| Compound | System | Method | Remark | Result |
|---|---|---|---|---|
| outward diffusion of H at the Ru(10-11) surface | 1.5 H atoms/nm², from its most stable site up to 2.15 Å deep to that on the surface | r2SCAN+rVV10 on rescaled rev-vdW-DF2 geometries | the same calculation in rev-vdW-DF2 missed its lab check | overall energy barrier without zero-point correction 0.51 eV |
| SiO2(101) surface in the α-cristobalite phase with a silanol number of 4.9 OH/nm² (single silanols) | etch step (*O)2SiF2 + HCl(g) + NH3(g) → (*O)SiClF2 + *OH + NH3(g) (HCl breaking the Si-O back bond, with NH3 as the proton's relay; once the site has reacted with 1 HF), 1.63 nm² cell | RPBE//r2SCAN+rVV10 | r2SCAN+rVV10 missed its lab check on barriers; a better way to the gas may need less; a higher saddle may lie on the way; a proton is already shared or passed in the adsorbed state; the saddle covers only a later part of the step | overall barrier height (greatest energy of any state above any preceding one, desorption steps included) 1.65 eV |
| hydroxylated HfO2(-111) of the monoclinic phase, with 2.3 terminal and 2.3 bridging OH groups per nm² | reaction O-H* + GeCl4 → O-GeCl3* + HCl (first ligand exchange), 1.31 nm² cell | RPBE//r2SCAN+rVV10 | r2SCAN+rVV10 missed its lab check on barriers; other bonds change too; the path ends above the lowest product, and the step's own rise may be far lower; the saddle may be that of another motion | overall kinetic barrier (largest E_later − E_earlier over all pairs of states, counting desorption) 0.99 eV |
| inward F diffusion at Ti(0001) | 1.9 F atoms/nm², from its most stable site on the surface to that up to 2.15 Å deep | RPBE on rescaled rev-vdW-DF2 geometries | not checked against measurements; magnetic, but relaxed without spin | overall energy barrier without zero-point correction 2.90 eV |
| nitrogen in-diffusion at the ferromagnetic cobalt(0001) surface | the most weakly bound atom of an adsorbed layer of 10.5 N atoms/nm² (5 per cell), with the others left on the surface, from its most stable site on the surface to that up to 2.15 Å deep | rev-vdW-DF2 | not checked against measurements; a lower route may have been missed | overall energy barrier without zero-point correction 0.85 eV; change in the energy barrier on including zero-point energy 0 eV; ν0(300 °C) 6.6e+12 s⁻¹ |
| inward diffusion of B at the Mo(111) surface | 1.9 B atoms/nm², from its most stable site up to 2.15 Å deep to that 2.15 to 4.3 Å deep | BEEF-vdW on rescaled rev-vdW-DF2 geometries | not checked against measurements; a host atom moved far off its site | overall energy barrier without zero-point correction 2.02 eV |
| β-Si3N4(0001) terminated with 6.0 NH2 and 6.0 NH groups per nm² | reaction N-H* + Sb(NMe2)3 → N-Sb(NMe2)2* + HNMe2 (first ligand exchange), 1.50 nm² cell | RPBE//r2SCAN+rVV10 | r2SCAN+rVV10 missed its lab check on barriers; includes a rearrangement after desorption | overall kinetic barrier for reaction and desorption (largest cumulative climb between any state and a later one) 1.58 eV |
| diffusion of B toward the bulk at the Al/Rh-terminated RhAl(110) surface | 1.3 B atoms/nm², from its most stable site up to 2.15 Å deep to that 2.15 to 4.3 Å deep | r2SCAN+rVV10 on rescaled rev-vdW-DF2 geometries | not checked against measurements | overall energy barrier without zero-point correction 2.55 eV |
| inward diffusion of nitrogen at the Si-terminated (10-11) face of hexagonal MoSi2 | the most weakly bound atom of an adsorbed layer of 5.6 N atoms/nm² (4 per cell), with the others left on the surface, from its most stable site up to 2.15 Å deep to that 2.15 to 4.3 Å deep | r2SCAN+rVV10 on rescaled rev-vdW-DF2 geometries | not checked against measurements; the layer reconstructs the surface, and other reconstructions may be lower; metastable, as a structure with another adatom moved lies lower; a lower route may have been missed | overall energy barrier without zero-point correction 2.60 eV |
| Ni(111) with 1.2 I per nm² on its terrace | etch step *Ni + *I → NiI(g) (the Ni is an adatom, and takes I from the terrace), 0.83 nm² cell | rev-vdW-DF2//r2SCAN+rVV10 | not checked against measurements; its electronic state is in doubt; the open-shell product is less sure | overall barrier height with desorption, max(Ej − Ei) for state j after state i 3.65 eV |
| (111) surface of germanium with one F atop every top-layer Ge atom | etch step (*Ge)GeF3 + F(g) → *Ge• + GeF4(g) (F• breaking the last Ge-Ge back bond; once the site has reacted with 2 F2), 1.25 nm² cell | RPBE//r2SCAN+rVV10 | r2SCAN+rVV10 missed its lab check on barriers; an adsorbed atom starts beneath the surface; its electronic state is in doubt; no saddle was found; semilocal DFT tends to lower or remove radicals' barriers | overall barrier height with desorption, max(Ej − Ei) for state j after state i 0.00 eV |
| fluorinated wurtzite ZnO(10-10) with 11.9 F/nm² | ligand transfer F* + BCl3 → Cl* + BFCl2, which hands Cl to a top Zn atom (originally bonded to 4 F and 1 O), 1.34 nm² cell | r2SCAN+rVV10 | this method missed its lab check on barriers; a higher saddle may lie on the way; a more strongly bound state lies off this path; no saddle was found; the surface is metastable, as it has a lower form | overall barrier height with desorption, max(Ej − Ei) for state j after state i 0.43 eV |
| inward Cl diffusion at Cu(111) | 2.0 Cl atoms/nm², from its most stable site on the surface to that 2.15 to 4.3 Å deep | r2SCAN+rVV10 on rescaled rev-vdW-DF2 geometries | not checked against measurements; a whole plane shifted sideways, so it may depend on the slab's size; the saddle leads to a state with a displaced host atom | overall energy barrier without zero-point correction 5.42 eV |
| Si(110):H (1 H per top Si) | etch step (*Si)(*SiH)2Si• + Cl2(g) → (*Si)(*SiH)2SiCl + Cl(g) (the dangling bond taking Cl from Cl2), 1.25 nm² cell | r2SCAN+rVV10 | this method missed its lab check on barriers; no saddle was found; other bonds change too; semilocal DFT tends to lower or remove radicals' barriers; the barrier from the intact adsorbed state is unknown | overall barrier height (greatest energy of any state above any preceding one, desorption steps included) 1.72 eV |
| diffusion of F toward the bulk at the Al/Ir-terminated IrAl(110) surface | the most weakly bound atom of an adsorbed layer of 5.9 F atoms/nm² (3 per cell), with the others left on the surface, from its most stable site on the surface to that up to 2.15 Å deep | RPBE on rescaled rev-vdW-DF2 geometries | not checked against measurements; a whole plane shifted sideways, so it may depend on the slab's size; the saddle leads to a state with another adatom moved | overall energy barrier without zero-point correction 5.25 eV |
| diffusion of O toward the bulk at the Al/Ru-terminated RuAl(110) surface | the most weakly bound atom of an adsorbed layer of 5.3 O atoms/nm² (4 per cell), with the others left on the surface, from its most stable site on the surface to that up to 2.15 Å deep | RPBE on rescaled rev-vdW-DF2 geometries | not checked against measurements | overall energy barrier without zero-point correction 1.73 eV |
| TiN(111) capped by a complete NH layer occupying the next N layer's sites | reaction N-H* + Hf(NEtMe)4 → N-Hf(NEtMe)3* + HNEtMe (first ligand exchange), 0.93 nm² cell | RPBE//r2SCAN+rVV10 | r2SCAN+rVV10 missed its lab check on barriers; crowded by its periodic images; includes a rearrangement after desorption | overall kinetic barrier for reaction and desorption (largest cumulative climb between any state and a later one) 3.21 eV |
| bare β-Ga2O3(010) | etch step *Ga + *OH + HBr(g) → *Ga-Br + H2O(g) (HBr turning OH into H2O; once the site has reacted with 1 HBr), 1.37 nm² cell | r2SCAN+rVV10 | not checked against measurements; a barrierless path may exist; a higher saddle may lie on the way; includes a rearrangement after desorption; the barrier may be largely the molecule's release from another site; the surface is metastable, as it has a lower form | overall barrier height (greatest energy of any state above any preceding one, desorption steps included) 1.37 eV |
| LiF(100) | ligand transfer F* + Si(CH3)4 → CH3* + SiF(CH3)3, which hands CH3 to a top Li atom (originally bonded to 5 F), 1.18 nm² cell | r2SCAN+rVV10 | this method missed its lab check on barriers; a lower path may exist; includes a rearrangement after desorption | overall barrier height with desorption, max(Ej − Ei) for state j after state i 2.96 eV |
| Pd(111) with a terrace F coverage of 3.8 nm⁻² | etch step *PdF + *F → PdF2(g) (the Pd is an adatom, and takes F from the terrace), 1.05 nm² cell | rev-vdW-DF2//r2SCAN+rVV10 | not checked against measurements; its electronic state is in doubt; the open-shell product is less sure; the saddle may be that of another motion | overall barrier height with desorption, max(Ej − Ei) for state j after state i 2.94 eV |
| anatase TiO2(001) with a terminal hydroxyl coverage of 4.7 OH/nm² | reaction O-Ti(OtBu)3* + H2O → O-Ti(OH)(OtBu)2* + tBuOH (co-reactant's ligand exchange; following O-H* + Ti(OtBu)4 → O-Ti(OtBu)3* + tBuOH; the grafted Ti is bonded to one O and one OH of the surface), 1.28 nm² cell | rev-vdW-DF2//r2SCAN+rVV10 | r2SCAN+rVV10 missed its lab check on barriers; the path ends above the lowest product, and the step's own rise may be far lower | overall kinetic barrier for reaction and desorption (largest cumulative climb between any state and a later one) 1.03 eV |
| F migration toward the surface in the Si/Ti-terminated C54-TiSi2(131) slab | axes a < b < c, the most weakly bound atom of an adsorbed layer of 5.4 F atoms/nm² (4 per cell), with the others left on the surface, from its most stable site up to 2.15 Å deep to that on the surface | rev-vdW-DF2 | not checked against measurements; the saddle leads to a state with a displaced host atom | overall energy barrier without zero-point correction 0.20 eV; change in the energy barrier on including zero-point energy -0.01 eV; ν0(300 °C) 4.5e+12 s⁻¹ |
| Ta(110) with 7.3 F per nm² on its terrace | etch step *TaF2 + *F → TaF3(g) (the Ta is an adatom, and takes F from the terrace), 1.23 nm² cell | r2SCAN+rVV10 | not checked against measurements; a structure isn't fully relaxed | overall barrier height with desorption, max(Ej − Ei) for state j after state i 4.30 eV |
| H out-diffusion at Si-terminated ZrSi2(021) | axes c < a < b, the most weakly bound atom of an adsorbed layer of 9.8 H atoms/nm² (6 per cell), with the others left on the surface, from its most stable site 2.58 to 5.16 Å deep to that up to 2.58 Å deep | RPBE on rescaled rev-vdW-DF2 geometries | not checked against measurements | overall energy barrier without zero-point correction 0.25 eV |
| outward diffusion of N at the Rh(100) surface | the most weakly bound atom of an adsorbed layer of 5.2 N atoms/nm² (3 per cell), with the others left on the surface, from its most stable site 2.15 to 4.3 Å deep to that up to 2.15 Å deep | RPBE on rescaled rev-vdW-DF2 geometries | not checked against measurements | overall energy barrier without zero-point correction 1.05 eV |